Simulation summary

| Compound | Case | Method | Remark | Threshold recoil energy [eV] | Ratio of the threshold recoil energy to the frozen-atom removal energy |
|---|---|---|---|---|---|
| initially clean Mo(100) with 10.1 F atoms added per nm² | recoil ejection of Mo from the surface, out-of-plane outward kick to Mo, surface bonds 9 Mo-Mo and 2 Mo-F, 1.43 Å below the highest atom, 0.79 nm² cell, T 0 K | r2SCAN molecular dynamics | this method missed its lab check on differences between elements' cohesive energies; it probably has to squeeze past another atom | 9.36 | 1.16 |
| initially bare MgO(100), with O replaced by 2 F at 11.4 per nm² | recoil ejection of MgF4 from the surface, collective kick of the MgF$_4$ unit (shared ligands in) along the surface normal, outward, 1 Mg–F and 7 F–Mg bonds to the surface, Mg at −0.45 Å relative to the highest atom, 1.41 nm² cell, 0 K | r2SCAN molecular dynamics | not checked against measurements; the fragment may still share charge with the slab where its flight was stopped; the threshold for a recoil of one of its atoms alone could be quite different | 23.2 | 1.25 |